Computed values

Task: estimate the r²SCAN molecular dynamics result for one impact of a neutral 50 eV Ar atom on monoclinic HfO₂(1̄11) after chlorination, with terminal and bridging Cl densities of 2.3 and 6.9 per nm² (incident along the normal, aimed at a point 0.1 Å from the middle of the widest gap between the top atoms, on a line that passes 0.14 Å from O 0.6 Å below the top and 1.89 Å from Hf 0.1 Å below the top, slab at 0 K, depths below the host's highest atom, negative above it) (remark: one trajectory, not a mean).
Answer: r(projectile–nearest atom) at t = 26.9 fs 1.64 Å, r(projectile–nearest atom) at t = 30.2 fs 1.44 Å, r(projectile–nearest atom) at t = 62.5 fs 2.23 Å, r(projectile–nearest atom) at t = 102.2 fs 2.02 Å, r(projectile–nearest atom) at t = 207.8 fs 2.46 Å and r(projectile–nearest atom) at t = 330.8 fs 2.32 Å

Task: estimate the r²SCAN+rVV10 on rev-vdW-DF2 geometries result for an ordered monolayer of the carboxylic acid C13H10O2 (R-COOH → RCOO* + H*, R = biphenyl-4-yl, H* on a surface anion) on (1̄11) face of bare monoclinic ZrO₂ (remark: not checked against measurements; a small difference, which magnifies errors).
Answer: ΔE_rxn per additional molecule for a coverage change from 2.25 to 4.51 nm⁻² (exothermic if negative) -2.4 eV